| Formula | Space group | Method | Hole mass (harmonic mean over directions) [m_e] |
|---|---|---|---|
| KGaS$_{2}$ (potassium thiogallate) | I4/mcm | MS-PBEl | 1.009 |